Simulation summary

## GeH3Cl (Cmc21), on the lattice of SiH3Cl
vdW-DF results
computed VBM–CBM gap: 4.50 eV

## Co3Cu2 (R-3m)
DFT (r2SCAN) results
computed VBM–CBM gap: 0.00 eV

## La3CoAlS7 (P63), no spin
hybrid DFT (HSE06) results
computed VBM–CBM gap: 0.00 eV

## O4TaY (P-4m2, #115), at 10 GPa
GW (G0W0 from LDA) results
computed VBM–CBM gap: 3.88 eV
observed: O4TaY (phase not stated) at ambient pressure: optical gap 5.0 eV (luminescence excitation spectrum)